We ran r2SCAN meta-GGA on the (310) surface of Cd2Si2Sb3P (space group C2) (remark: may be polar) and found that its surface energy is 0.6 J/m2.
We ran r2SCAN+U on a (100) slab of jacobsite (manganese ferrite) (remark: may be polar) and found that its surface energy is 1.5 J/m2.
We ran r2SCAN+rVV10 on the (10-10) surface of Lu2CTe (space group P63/mmc) and found that its surface energy is 1.0 J/m2.
We ran r2SCAN+rVV10 on an Ag2BeSnSe4(110) slab (space group I-42m) (remark: may be polar) and found that its surface energy is 0.5 J/m2.
We ran r2SCAN meta-GGA on a Zn3Ta2O8(010) slab (space group C2/c) and found that its surface energy is 0.9 J/m2.
When a SmPdSn(100) slab (space group Pnma) is calculated with r2SCAN meta-GGA, the surface energy is 1.2 J/m2.
When a cadmium pyroantimonate(011) slab (space group Imma) is calculated with r2SCAN meta-GGA (remark: may be polar), the surface energy is 1.6 J/m2.
We ran r2SCAN meta-GGA on a Zn2SnS4(101) slab (space group I-42m) and found that its surface energy is 0.4 J/m2.
We ran r2SCAN meta-GGA on a VFe2Be(331) slab (space group Fm-3m) and found that its surface energy is 2.5 J/m2.
We ran r2SCAN meta-GGA on a ZrTaCo4(110) slab (space group F-43m) and found that its surface energy is 2.6 J/m2.
When a LuPtP(101) slab (space group Pnma) is calculated with r2SCAN meta-GGA, the surface energy is 1.4 J/m2.
When a titanium phosphide(20-21) slab (space group P63/mmc) is calculated with r2SCAN+rVV10, the surface energy is 1.8 J/m2.
When a Sr2PtTiO6(001) slab (space group I4/m) is calculated with r2SCAN meta-GGA, the surface energy is 1.5 J/m2.
We ran r2SCAN+rVV10 on a KNa2BN2(100) slab (space group I4/mmm) and found that its surface energy is 0.7 J/m2.
We ran r2SCAN meta-GGA on the (100) surface of HfTiGe4 (space group Amm2) and found that its surface energy is 1.2 J/m2.
When the (100) surface of rock-salt YN (space group Fm-3m) is calculated with r2SCAN meta-GGA, the surface energy is 1.1 J/m2.
When the (130) surface of V3C2 (space group Cmcm) is calculated with r2SCAN+rVV10, the surface energy is 2.8 J/m2.
We ran r2SCAN meta-GGA on the (112) surface of Y2Co2Al (space group Immm) and found that its surface energy is 1.3 J/m2.
When a Sc6ReSb2(11-20) slab (space group P-62m) is calculated with r2SCAN+rVV10, the surface energy is 1.3 J/m2.
We ran r2SCAN meta-GGA on an ordered BeSn0.5Si0.5P2(114) slab (space group I-4) (remark: may be polar) and found that its surface energy is 1.2 J/m2.
We ran r2SCAN+U on a MnV2O5(100) slab (space group Cmcm) and found that its surface energy is 1.0 J/m2.
When a HgInPSe(11-20) slab (space group R3m) is calculated with r2SCAN+rVV10, the surface energy is 0.6 J/m2.
We ran r2SCAN meta-GGA on a CaGa2Te4(011) slab (space group Cccm) and found that its surface energy is 0.2 J/m2.
We ran r2SCAN+rVV10 on the (001) surface of Ag2HgGeTe2Se2 (space group C2) and found that its surface energy is 0.4 J/m2.
When a TiSnO4(110) slab (space group P-421m) is calculated with r2SCAN meta-GGA, the surface energy is 0.9 J/m2.
When the (112) surface of Y3AgN (space group Imma) is calculated with r2SCAN meta-GGA, the surface energy is 1.3 J/m2.
When a La2MgCo2(210) slab (space group P4/mbm) is calculated with r2SCAN meta-GGA, the surface energy is 0.9 J/m2.
We ran r2SCAN meta-GGA on the (11-23) surface of Mn3TeO6 (space group R-3) (remark: may be polar) and found that its surface energy is 0.7 J/m2.
When a BeIn2SiN4(101) slab (space group I-42m) is calculated with r2SCAN meta-GGA, the surface energy is 1.6 J/m2.
When a MgTa3Os4(101) slab (space group I4/mmm) is calculated with r2SCAN meta-GGA, the surface energy is 2.9 J/m2.
We ran r2SCAN meta-GGA on a KNbN2(101) slab (space group Pbca) and found that its surface energy is 1.5 J/m2.
When an orthorhombic cesium strontium chloride(010) slab (space group Pnma) is calculated with r2SCAN+rVV10, the surface energy is 0.3 J/m2.